First-principles data

## gas-phase abstraction from RhH(PF3)4 by atomic hydrogen to form Rh(PF3)4 and H2
ωB97X-D3(BJ) results
d(Rh-H) for the reacting bond of reactant 1: 1.59 Å
Mayer bond order (MBO) of the reactive Rh–H bond in the first reactant: 0.77
Hirshfeld charge q_Rh in reactant 1: -0.02 e